[r2SCAN] monoclinic Ag2CdSiSe3S (Cm): net magnetic moment μ = 0.00 μB/atom
[r²SCAN+U] Sr2Pb2CuFeO6 (Pnc2): net magnetic moment μ = 0.00 μB/atom
[r2SCAN] tetragonal RuPt3 (P4/mmm): net magnetic moment μ = 0.00 μB/atom
[r2SCAN] cubic Zr4Fe2N (Fd-3m): net magnetic moment μ = 0.00 μB/atom
[r2SCAN] tetragonal Ba3GeO5 (I4/mcm): net magnetic moment μ = 0.00 μB/atom
[r2SCAN] orthorhombic Y4PtGa3 (Imm2): net magnetic moment μ = 0.00 μB/atom
[r2SCAN] MnCoGe (P63mc) (remark: the magnetic order is undecided): net magnetic moment μ = 0.00 μB/atom; vs measured: MnCoGe (TiNiSi type, Pnma): saturation moment per atom = 1.38 μB (approximate)
[r²SCAN+rVV10] hexagonal Al3BC3 (P63/mmc): net magnetic moment μ = 0.00 μB/atom
[r2SCAN] hexagonal GdCo3B2 (P6/mmm) (remark: the magnetic order is undecided): net magnetic moment μ = 0.00 μB/atom; vs measured: saturation moment per atom = 1.07 μB
[r2SCAN] trigonal BiGaTeO6 (P312): net magnetic moment μ = 0.00 μB/atom
[vdW-DF-cx] tetragonal La2MgSb4 (P-4m2): net magnetic moment μ = 0.00 μB/atom
[r2SCAN] hexagonal La10Sn3Te3 (P-62m): net magnetic moment μ = 0.20 μB/atom